r²SCAN with HSE06 band edges gives a film of MgGa2 on F-terminated diamond (111) (remark: this method failed its lab check) an Ec − EF at the interface of 0.20 eV and an EF − Ev at the interface of 5.10 eV.